Formula & Symmetry & System & Functional & E$_{vac}$ − E$_F$ [eV] \\
\hline
ZrCo$_4$Zn(110) surface & No. 216 & terminated by a half-occupied layer of Co, with ZrCo$_2$Zn beneath & DFT-r2SCAN & 4.20 \\